Compound  Symmetry  Theory  Result
Cs3Rh2H9  P63/mmc  r2SCAN  Bader partial charge averaged over Cs sites 0.82 e; Bader partial charge averaged over Rh sites 0.19 e; Bader partial charge averaged over H sites -0.32 e
CaLa2Pd4Sb3  P-4m2  r2SCAN  Bader partial charge averaged over Ca sites 1.31 e; Bader partial charge averaged over La sites 1.58 e; Bader partial charge averaged over Pd sites -0.81 e; Bader partial charge averaged over Sb sites -0.40 e
Li₃Ce₂NpS₆  C2/m  r2SCAN  Bader partial charge averaged over Li sites 0.91 e; Bader partial charge averaged over Ce sites 1.85 e; Bader partial charge averaged over Np sites 1.88 e; Bader partial charge averaged over S sites -1.39 e
CaLaON  P4/mmm  r2SCAN  Bader partial charge averaged over Ca sites 1.51 e; Bader partial charge averaged over La sites 1.86 e; Bader partial charge averaged over O sites -1.50 e; Bader partial charge averaged over N sites -1.87 e
Sc2Pt2Au  P4/mbm  r2SCAN  Bader partial charge averaged over Sc sites 1.71 e; Bader partial charge averaged over Pt sites -1.39 e; Bader partial charge averaged over Au sites -0.64 e
CsKLiI₃  Cmcm  r²SCAN+rVV10  Bader partial charge averaged over Cs sites 0.83 e; Bader partial charge averaged over K sites 0.81 e; Bader partial charge averaged over Li sites 0.89 e; Bader partial charge averaged over I sites -0.84 e
K3Sm3HfS8  R-3m  r²SCAN+rVV10  Bader partial charge averaged over K sites 0.82 e; Bader partial charge averaged over Sm sites 1.95 e; Bader partial charge averaged over Hf sites 2.29 e; Bader partial charge averaged over S sites -1.32 e
Li3YNp2Se6  C2/m  r2SCAN  Bader partial charge averaged over Li sites 0.91 e; Bader partial charge averaged over Y sites 1.95 e; Bader partial charge averaged over Np sites 1.78 e; Bader partial charge averaged over Se sites -1.37 e
Ca₃RhAu₂  Pnma  r2SCAN  Bader partial charge averaged over Ca sites 1.37 e; Bader partial charge averaged over Rh sites -1.15 e; Bader partial charge averaged over Au sites -1.48 e
Ba2Pd3CuSn4  P-4m2  r2SCAN  Bader partial charge averaged over Ba sites 1.28 e; Bader partial charge averaged over Pd sites -0.85 e; Bader partial charge averaged over Cu sites -0.29 e; Bader partial charge averaged over Sn sites 0.08 e
Cs₂Tl₃OsO₆  C2/m  r2SCAN  Bader partial charge averaged over Cs sites 0.83 e; Bader partial charge averaged over Tl sites 0.73 e; Bader partial charge averaged over Os sites 2.64 e; Bader partial charge averaged over O sites -1.08 e
Mg(H2PO4)2·2H2O  P21/c  r²SCAN+rVV10  Bader partial charge averaged over Mg sites 1.79 e; Bader partial charge averaged over H sites 0.66 e; Bader partial charge averaged over P sites 3.89 e; Bader partial charge averaged over O sites -1.48 e